First-principles data

compound	space group	case	theory	remark	result
InGaZnO$_4$ (amorphous, quench rate = 3 K/ps)	-	O atom (bonded to 1 In and 2 Ga; to 1 In and 3 Ga without the defect; 3.46 Å from the defect) at an O vacancy (charge 0; the missing O was bonded to 3 In and 1 Zn; nearest metals In at 1.4 Å, In at 2.0 Å, In at 2.7 Å, Zn at 2.7 Å and Ga at 3.1 Å)	HSE06 on r2SCAN geometries	such values missed their lab check; a learned potential made the glass; it may ionize in a larger cell	¹⁷O QCC (C_Q) 5.18 MHz
cubic Y2O3	Ia-3	Sb on Y's site, charge +2, on the Y site with 6 O at 2.28 Å, atom: O with 1 Sb at 2.03 Å and 3 Y at 2.35 to 2.43 Å, 2.0 Å from the defect	DFT-r2SCAN	-	QTAIM atomic charge of O in the ground state -1.39 e; Δq$_{Bader}$(O) relative to the pristine bulk 0.08 e